[r²SCAN] cubic AlMn3C (space group Pm-3m, No. 221): largest atomic moment = 2.96 μB, magnetisation = 0.00 T, size of the spin polarisation at Fermi level = 0.0 %, lead of parallel spins over the best other order = -16.3 meV per magnetic atom [measured: ordered moment = 1.25 μB (perovskite type, for Mn), saturation moment per atom = 0.756 μB]
[GGA-PBEsol] tetragonal ThGeTe (space group I4/mmm, No. 139): volume = 26.3 Å³ per atom
[GGA-PBE] tetragonal TaTi2(100) slab (space group I4/mmm, No. 139): surface energy = 1.82 J/m²
[GGA-PBE] TiS (space group P63/mmc): density = 4.47 g/cm³, energy above competing phases = 49 meV/atom, cohesive energy = 5.61 eV/atom, states at Fermi level = 0.70 per eV per atom [measured: density = 4.46 g/cm³]
[HSE] triclinic TaCdLi3O5 (space group P-1, No. 2): calculated band gap = 4.94 eV
[r²SCAN] tetragonal RuTi3Y4Si4 (space group P-42m, No. 111): formation energy = -0.77 eV per atom
[r²SCAN] tetragonal PdSrO2 (space group P4/mmm, No. 123): shear modulus = 63 GPa, Young's modulus = 162 GPa
[our DFT code (r²SCAN, Freysoldt)] S-doped Al41Ga2In5N48: (+/−) depth = -0.260 eV, optical ionisation energy = 0.681 eV
[r²SCAN+rVV10, against HSE06's band edges] delafossite copper aluminum oxide (space group R-3m, No. 166), hydrogen in an interstitial position: defect's donor level, below the conduction-band bottom = 2.95 eV, interstitial hydrogen's acceptor level above the valence-band top = 2.44 eV, defect's deepest level, from the nearer band edge = 1.07 eV
[r²SCAN] hexagonal Ir3SrB2(10-11) slab (space group P6/mmm, No. 191): surface energy = 1.79 J/m²
[VASP (PBEsol with hybrid band edges)] Nb-doped (10^19.7 cm⁻³) MoS2 alloyed with 50% WS2 and grown at 800 °C with an anion share of 0.7: log10 of the holes per cm³ = 18.53, acceptor level = 0.182 eV, log10 of the solubility per cm³ = 20.38, supersaturation = -0.346 eV
[r²SCAN] Si: silicon with 1 Pd and 2 H added, and 1 Si removed, in charge state −1, structure e3d7f9: energy from the start = -2.39 eV